Compound	Symmetry	System	Functional	Result	observed
zinc-blende cadmium selenide	-	+2.4% (110) biaxial strain	HSEsol	calculated minimum direct band gap 1.136 eV	unstrained CdSe (sphalerite, F-43m): band gap 1.7 eV (300 K, direct)
Bi2O3	R-3c	-	LC-ωPBE	calculated minimum direct band gap 8.651 eV	Bi2O3 (β, tetragonal, P-421c): band gap 2.58 eV
trigonal Tl$_{2}$ZrF$_{6}$	P$\bar{3}$m1, trigonal	+2% (0001) biaxial strain	r2SCAN meta-GGA	calculated minimum direct band gap 5.627 eV	-
hexagonal W$_{3}$Se$_{2}$Te$_{4}$	P$\bar{6}$m2, hexagonal	-	HLE17	calculated minimum direct band gap 0.148 eV	-
rhombohedral Zn$_{3}$Ga$_{2}$Se$_{6}$	R3, rhombohedral	uniaxial [0001] strain of -1%	HSE06 hybrid DFT	calculated minimum direct band gap 2.260 eV	-
trigonal MgCO$_{3}$ (magnesium carbonate)	P321, trigonal	-	HSE06 hybrid DFT	calculated minimum direct band gap 7.170 eV	-
MgLaCuP2	P3m1	-	HSE06 hybrid DFT	calculated minimum direct band gap 1.845 eV	-
tetragonal ordered MgS$_{0.5}$Se$_{0.5}$	P$\bar{4}$m2, tetragonal	+0.5% (100) biaxial strain	DFT-LDA	calculated minimum direct band gap 2.548 eV	-
orthorhombic GaAl$_{3}$N$_{3}$P	Amm2, orthorhombic	P = 5 GPa	HSE06 hybrid DFT	calculated minimum direct band gap 0.372 eV	-
rhombohedral Y$_{2}$LuAlO$_{6}$	R$\bar{3}$, rhombohedral	-	DFT-LDA	calculated minimum direct band gap 3.993 eV	-
rhombohedral CsPbBr$_{3}$ (cesium lead bromide)	R$\bar{3}$c, rhombohedral	-3% (0001) biaxial strain	HSE06 hybrid DFT	calculated minimum direct band gap 2.427 eV; strain energy 6.588 meV/atom; mean biaxial stress (tension positive) -0.828 GPa	-
zinc-blende cadmium sulfide	-	uniaxial [111] strain of -0.75%	GW (G0W0@HSE06)	calculated minimum direct band gap 2.478 eV	unstrained CdS (cubic, F-43m): band gap 2.5 eV (298 K)
trigonal BaCa$_{2}$Br$_{6}$	P$\bar{3}$1m, trigonal	uniaxial [0001] strain of +1.2%	TASK	calculated minimum direct band gap 6.877 eV	-
tetragonal Si$_{7}$C	I$\bar{4}$2m, tetragonal	P = 2.5 GPa	HSE06 hybrid DFT	calculated minimum direct band gap 0.965 eV	-
orthorhombic BeCd$_{2}$O$_{3}$	Imm2, orthorhombic	keeping the BeZn$_{2}$O$_{3}$ lattice	r2SCAN meta-GGA	calculated minimum direct band gap 1.214 eV	-
rhombohedral NaBe$_{4}$P$_{3}$	R$\bar{3}$m, rhombohedral	-	r2SCANh	calculated minimum direct band gap 2.912 eV	-